Computed values

We ran r2SCAN+rVV10 with HSE06 band edges on Gd on Mo's site in 3R-MoS2 [R3m] (remark: this method missed its lab check) and found that its highest stable charge is 0.00 e.
We ran r2SCAN with HSE06 band edges on the Mn interstitial in ordered Mg₀.₁₂₅Zn₀.₈₇₅Se [F4̄3m] (chemically ordered alloy) (remark: a lower state may be missing; a further charge may be stable) and found that its highest stable charge is 2 e and its lowest stable charge is 0.00 e.
When Re substituting for Mo next to O substituting for Te in free-standing single-layer 2H-MoTe₂ is calculated with dielectric-dependent range-separated hybrid r2SCAN, the highest stable charge is 1 e and the lowest stable charge is -1 e.
When a substitutional Cr impurity at the In site in ordered In₀.₅Al₀.₅P [P4̄m2] is calculated with DD-RSH-CAM (remark: this method missed its lab check), the highest stable charge is 0.00 e and the lowest stable charge is -1 e.